β-Ga2O3 (C2/m) with Mo on 4.17% of the Ga sites (1.6×10²¹ cm⁻³), periodic array of neutral dopants, site beside 6 O, at the undoped r2SCAN lattice, no spin-orbit coupling by DFT-r2SCAN (remark: not checked against measurements) → theoretical mean energy of the second-lowest majority-spin Mo d level in the gap (above the valence band edge) 2.71 eV, theoretical bottom of the second-lowest majority-spin Mo d level in the gap (above the valence band edge) 2.64 eV, theoretical top of the second-lowest majority-spin Mo d level in the gap (above the valence band edge) 2.77 eV, filling of the second-lowest majority-spin Mo d level in the gap 100 %, share on Mo of the second-lowest majority-spin Mo d level in the gap 79 %
heavily doped β-Ga2O3 (C2/m) in which Mo occupies 2.5% of the Ga positions (N_Mo = 9.5×10²⁰ cm⁻³), ordered neutral dopants, site CN = 6 (O neighbors), undoped-host lattice (r2SCAN), w/o SOC by TASK on r²SCAN geometries (remark: not checked against measurements) → theoretical mean energy of the second-lowest majority-spin Mo d level in the gap (above the valence band edge) 2.86 eV, theoretical bottom of the second-lowest majority-spin Mo d level in the gap (above the valence band edge) 2.85 eV, theoretical top of the second-lowest majority-spin Mo d level in the gap (above the valence band edge) 2.88 eV, filling of the second-lowest majority-spin Mo d level in the gap 100 %, share on Mo of the second-lowest majority-spin Mo d level in the gap 79 %